vdW-DF3-opt2 gives ZnSbP (space group #24) (on the lattice of ZnAsP) a theoretical bandgap energy of 0.00 eV.